First-principles data

| crystal | symmetry | system | functional | remark | result |
|---|---|---|---|---|---|
| rutile-type TiO$_2$ with 2 Ta on the Ti sublattice and 2 N on the O sublattice per 8-formula-unit cell | - | lowest arrangement found, stress-free, space group P1, the ideal rutile cell's axes a ≤ b, single domain at 0 K and fixed strain | DFT (PBEsol) | the same calculation in r2SCAN+rVV10 missed its lab check; the cell is polar, so this may be a frozen ferroelectric's response; undoped rutile TiO2 comes out much too soft | static relative permittivity ε$_r$ (lowest principal value) 117; intermediate principal value of the static permittivity tensor 161; static dielectric constant κ along the highest-permittivity principal axis 225 |
| (CH$_3$)$_3$CN overlayer on Mo(110) | - | 1.12 nm² cell | rev-vdW-DF2 | - | work function at a coverage of 3.6 per nm² 3.25 eV; mean Bader charge per adsorbate at 3.6 per nm² -0.97 e |
| amorphous In-Ga-Zn oxide (In:Ga:Zn = 2:1:3) | - | O atom (bonded to 2 In and 1 Ga; 3.19 Å from the defect) at interstitial H (charge +1; as a hydroxyl; nearest metals Zn at 2.3 Å, Zn at 2.4 Å, Ga at 2.5 Å, In at 2.9 Å and In at 2.9 Å) | LAK on r2SCAN geometries | such values missed their lab check; a learned potential made the glass | electric quadrupole coupling constant C_Q of the O-17 nucleus 3.72 MHz |
| MIM structure with a monoclinic HfO$_2$(010) dielectric, TiN(001) electrodes and 7.5 × 10¹⁴ cm⁻² of excess O | - | O atom (bonded to 4 Ti at 2.00 to 2.31 Å; 0.3 Å from the defect's centre; 0.3 Å into the electrode from the electrode's outer plane) at an N vacancy (in the electrode's outer plane) in a stack | PBEsol ΔSCF on r2SCAN geometries | atoms' shifts narrowly missed their lab check; one small model of the interface; includes a wider rearrangement of the stack; atoms move off their sites | O 1s BE shift vs. the same atom without the defect 0.00 eV; O 1s initial-state shift referenced to the same atom without the defect 0.45 eV; final-state contribution to the O 1s core-level shift relative to the same atom without the defect -0.45 eV |
| [In(C$_3$H$_4$N$_2$)(OH)(H$_2$O)$_4$]²⁺ dissolved in water | - | octahedral, singlet, ligand bound by 1 ring N, protonated at ring N; ligand, in any protonation state: imidazole | B3LYP-D4/C-PCM with no outer waters | - | O–H bond length of the H with the most positive partial charge 0.972 Å; ZPE 483.1 kJ/mol; number of atoms directly bonded to the indium atom 6 |
| C | Fd-3m | W$_{C}$ center | r2SCAN meta-GGA | - | tungsten Bader net charge at a total defect charge of +2 1.89 e; tungsten Bader net charge at a total defect charge of +1 1.73 e; tungsten Bader net charge at a total defect charge of 0 1.46 e; tungsten Bader net charge at a total defect charge of -1 1.20 e |
| amorphous indium gallium zinc oxide (In:Ga:Zn = 4:1:1 in atomic ratio) with interstitial hydrogen | - | 174-atom sample no. 5 | HSE06 hybrid DFT | a learned potential made the glass; not checked against measurements; the RPA puts such levels lower in energy; corrected for the glass's own relaxation | (+1/-1) transition level below the conduction band minimum (most stable site for each charge state, hydride only for charge -1) -0.92 eV; CTL (+1/-1) depth from the CBM, most stable site at each charge -0.82 eV |
| gas-phase dissociative electron attachment e⁻ + HfF4(thf) → HfF3(thf)⁻ + F | - | thf: tetrahydrofuran | B2GP-PLYP-D3(BJ)//ωB97X-D3(BJ) | not checked against measurements | 0 K thermochemical threshold energy 6.48 eV |
| isolated neutral Zn–Br atom pair | - | lowest electronic state found, relative to the separate atoms | scalar-relativistic PBE0 | not checked against measurements | energy relative to the separated atoms at R = 1.2 Å 43.63 eV; energy relative to the separated atoms at R = 1.3 Å 27.62 eV; energy relative to the separated atoms at R = 1.4 Å 17.12 eV; energy relative to the separated atoms at R = 1.5 Å 10.18 eV; energy relative to the separated atoms at R = 1.6 Å 5.593 eV; energy relative to the separated atoms at R = 1.8 Å 0.665 eV |
| otherwise H-covered Si(001)-2×1 | - | reaction GeH4(g) → GeH3* + H* (dissociative adsorption) at the two atoms of one dimer (bare Si and bare Si), 2.36 nm² cell | HSE06-D3(BJ)//r2SCAN+rVV10 with a CCSD(T) cluster correction | not checked against measurements | E$_{ads}$ of the unreacted molecule (negative = bound) -0.27 eV; reaction energy relative to the separated reactants -2.51 eV |
| freestanding (011)-oriented Hf$_{0.5}$Zr$_{0.5}$O$_2$ thin film 8 cation layers thick, cut from the ferroelectric orthorhombic Pca2_1 phase | - | polar axis c, Hf and Zr in alternate planes, with 1 × (O replaced by N on the positive face and H⁺ added on the negative face) per 37 Å² cell | r2SCAN+rVV10 | not checked against measurements | average bond length of 2-fold coordinated O at the negative polar surface 2.06 Å; average Bader charge of O bonded to 2 cations at the negative polar face -1.31 e; average bond length of 3-fold coordinated O at the negative polar surface 2.12 Å; average Bader charge of O bonded to 3 cations at the negative polar face -1.31 e; average cation–OH bond length for 2-fold coordinated OH on the negative polar surface 2.21 Å; ⟨q$_{Bader}$⟩ for OH coordinated by 2 cations on the negative polar face -0.72 e |
| Ga-for-W substitution in a freestanding 2H-phase WS$_2$ monolayer | - | - | rev-vdW-DF2 | such values missed their lab check | E(-1/-2) - E$_{VBM}$ 1.97 eV; E$_{CBM}$ - E(-1/-2) -0.11 eV; defect level ε(-1/-2) with respect to the vacuum level -3.96 eV |